First-principles data

InGaZnO$_{4}$ in a low-density amorphous state at 4.75 g/cm³, Zn atom (bonded to 4 O at 1.90 to 2.21 Å), undefected host, quenched structure no. 2
functional: LAK on r2SCAN geometries
remark: such values missed their lab check; a learned potential made the glass
nuclear quadrupole coupling constant C_Q of ⁶⁷Zn: 37.7 MHz

a-InZnO (In:Zn = 1:2), Zn atom (bonded to 4 O; 3.55 Å from the defect) at an O vacancy (charge 0; the missing O was bonded to 2 In and 2 Zn; nearest metals Zn at 1.7 Å, In at 1.8 Å, In at 2.1 Å, Zn at 2.9 Å and Zn at 3.5 Å)
functional: r2SCAN
remark: such values missed their lab check; a learned potential made the glass; it may ionize in a larger cell
nuclear quadrupole coupling constant C_Q of ⁶⁷Zn: 27.5 MHz
quadrupolar asymmetry: 0.49

non-crystalline In–Ga–Zn oxide with [In]:[Ga]:[Zn] = 2:1:2, Zn atom (bonded to 5 O at 1.97 to 2.22 Å), undefected host, quenched structure no. 3
functional: LAK on r2SCAN geometries
remark: such values missed their lab check; a learned potential made the glass; the sign means little, as η is near 1
nuclear quadrupole coupling constant C_Q of ⁶⁷Zn: -20.7 MHz

a-InZnO (In:Zn = 1:3), Zn atom (bonded to 5 O; 3.94 Å from the defect) at an O vacancy holding one H (charge +1; as H on metal; the missing O was bonded to 1 In and 3 Zn; nearest metals Zn at 1.9 Å, In at 2.1 Å, Zn at 2.3 Å, Zn at 2.8 Å and Zn at 3.2 Å)
functional: HSE06 on r2SCAN geometries
remark: such values missed their lab check; a learned potential made the glass
nuclear quadrupole coupling constant C_Q of ⁶⁷Zn: 16.1 MHz

non-crystalline In–Ga–Zn oxide with [In]:[Ga]:[Zn] = 1:1:4, Zn atom (bonded to 4 O; 3.35 Å from the defect) at an O vacancy holding one H (charge +1; as H on metal; the missing O was bonded to 1 In, 1 Ga and 1 Zn; nearest metals In at 1.8 Å, Zn at 2.5 Å, Ga at 2.6 Å, In at 3.2 Å and Zn at 3.4 Å)
functional: r2SCAN
remark: such values missed their lab check; a learned potential made the glass; the sign means little, as η is near 1
nuclear quadrupole coupling constant C_Q of ⁶⁷Zn: -16.5 MHz
quadrupolar asymmetry: 0.93

a-InZnO (In:Zn = 1:5), Zn atom (bonded to 4 O; 3.72 Å from the defect) at interstitial H (charge -1; as H on metal; nearest metals Zn at 1.6 Å, Zn at 1.7 Å, Zn at 2.7 Å, Zn at 2.8 Å and In at 2.8 Å)
functional: HSE06 on r2SCAN geometries
remark: such values missed their lab check; a learned potential made the glass; usually not the lowest form at this charge
nuclear quadrupole coupling constant C_Q of ⁶⁷Zn: 21.2 MHz

non-crystalline In–Ga–Zn oxide with [In]:[Ga]:[Zn] = 1:3:6, Zn atom (bonded to 4 O at 1.94 to 2.09 Å), undefected host, quenched structure no. 2
functional: LAK on r2SCAN geometries
remark: such values missed their lab check; a learned potential made the glass
nuclear quadrupole coupling constant C_Q of ⁶⁷Zn: 38.3 MHz